We ran GGA-PBEsol on substitutional Nb on the Ti site (Nb_Ti) (site 1 of 2) in Ti3CN2 (C2/m, no. 12) (1 of 15 replaced) and found that its substitutional energy is 1.2 eV.

We ran Stillinger-Weber (force field) on a sheet of WS2 and found that its maximum zone-centre vibrational frequency of the computational cell is 486.4 cm-1.